Calculated properties

- PbNbO3 [Pm-3m]: rSCAN density of states within about 0.4 eV of the Fermi energy 0.356 states/eV per atom